When the reaction Ti(N(CH3)2)2Cl2* → Ti(CH3NCH2)(N(CH3)2)Cl2* + H* on TiN(100) is calculated with non-spin-polarized r2SCAN+rVV10//rev-vdW-DF2 (remark: the same calculation in rev-vdW-DF2 missed its lab check; these minima needn't be the lowest), the E_TS − E_min, with min the local minimum just before the transition state is 1.844 eV and the reverse reaction barrier, E_b,rev, from the minimum reached by downhill relaxation from the TS to the product side is 0.568 eV.